Computed values

crystal	system	functional	remark	result
In-Ga-Zn oxide (amorphous, 5:1:6 metal atomic ratio)	O atom (bonded to 2 In and 2 Zn; 2.27 Å from the defect) at interstitial H (charge +1; as a hydroxyl; nearest metals Zn at 2.3 Å, In at 2.4 Å, In at 2.5 Å, Zn at 2.6 Å and In at 3.0 Å)	r²SCAN	such values missed their lab check; a learned potential made the glass	quadrupole coupling C_Q of ¹⁷O 1.06 MHz; field-gradient asymmetry η 0.54
rutile (titania)	Al<sub>Ti</sub>, charge 0, spin 1/2, about C1 symmetry, nucleus: O with 3 Ti at 1.95 to 1.96 Å, 2.73 Å from the atom with the most spin, mean of 2 alike	HSE06	-	net p spin on the atom (in its PAW sphere) 0.017 electrons